- hexagonal Co (space group P63/mmc), ledge along [-12-10] characteristic of vicinal planes tilted towards (0001) from the (10-11) face, monolayer-high step on the unreconstructed (30-34) vicinal surface, 14.5 Å wide terraces with closely spaced top two planes, PBEsol minimum-energy edge termination with 7-fold coordinated Co as its least coordinated atom: PBEsol (remark: the same calculation in r2SCAN+rVV10 missed its lab check; depends on the convention for the terraces' area, here their perpendicular projection) E_step per period along the step 262 meV, step energy per unit length 106.8 meV/Å
- cubic TiN (space group Fm-3m), open step (edge ∥ [11-2]) on the (111) surface (N termination), (243) vicinal surface, unreconstructed, single-layer step, terrace 8.9 Å, second-lowest edge termination in PBEsol at midway chemical potentials, lowest-coordinated atom N with 2 neighbours, zero net excess relative to bulk and terraces: RPBE on rescaled PBEsol geometries (remark: the same calculation in r2SCAN+rVV10 missed its lab check; a single point with large forces left, so relaxing it would change the energy; may include a rearrangement that the flat terrace's cell can't make; the unreconstructed terrace may be unstable against steps) E_step per period along the step 781 meV, step energy per unit length 149.0 meV/Å